DD-r2SCANH predicts that monoclinic Mg2ZnO3 in Cc (-1.2% biaxial strain in the (001) plane) has a calculated lowest direct bandgap of 5.918 eV.

hybrid DFT (HSE06) predicts that monoclinic SrZnAs in C2/m (on the lattice of SrZnP) has a calculated lowest direct bandgap of 1.393 eV.